DFT results

formula  space group  theory  result
SrPtIrO₆  P312  r2SCAN  Sr-site V_zz -4.73 ×10²¹ V/m²; η of the EFG at Sr 0.00; Sr quadrupolar coupling constant C_Q (absolute value) 34.9 MHz; highest nuclear quadrupole resonance frequency of strontium 5.82 MHz; O-site V_zz -8.19 ×10²¹ V/m²; η of the EFG at O 0.92
Ca₃Ir₄Al₇  C2/m  r2SCAN  calculated band gap E_g 0.00 eV
ScRuRhSb  F-43m  r2SCAN  volume scaling exponent of the magnetic moment 1.07; bulk modulus −V(∂P/∂V) 179 GPa
Bi2ZrF11  Ibam  r2SCAN  calculated density 5.43 g cm⁻³
C₁₀H₂₀MoN₂O₂  P-1  r2SCAN + SOC  valence-band spin-splitting energy 0.00 meV; k-linear spin-splitting coefficient of the valence band 0.00 eV Å; CB spin splitting 0.00 meV; coefficient α of the linear-in-k spin splitting in the conduction band 0.00 eV Å
Sc₄Ir₅Al  P4/mmm  r2SCAN  optical dielectric constant (real part, 633 nm) -5.1; imaginary part of the dielectric function at 633 nm 17
Y₂Ir₂Zn  C2/c  r2SCAN  C46 11.5 GPa
K6Na14ZnTl18  Pm-3  r2SCAN  ratio of bulk modulus to shear modulus 1.34; longitudinal sound velocity v_L 2.51 km/s; v_t 1.54 km/s; average acoustic velocity 1.70 km/s; Debye temp. 162 K; κ_min 0.32 W/m-K